Calculated properties

## ordered ScAl0.25Ga0.75O3 (R3)
rSCAN results
remark: doubtful: it includes the strain energy of another functional's geometry
ΔH_mix relative to ScGaO3 (R32) and ScAlO3 (R32): 0.217 meV atom⁻¹